First-principles data

| Formula | Symmetry | Functional | DOS(EF) [per eV per atom] |
|---|---|---|---|
| Sn3Se4 | R-3m, no. 166 | r²SCAN+rVV10 | 0.35 |
| Mn2PdCuSb2 | R3m | r²SCAN | 0.19 |
| Au2Al | Pnma, no. 62 | r²SCAN | 0.20 |
| Ti4VS8 | R-3m, no. 166 | r²SCAN | 0.35 |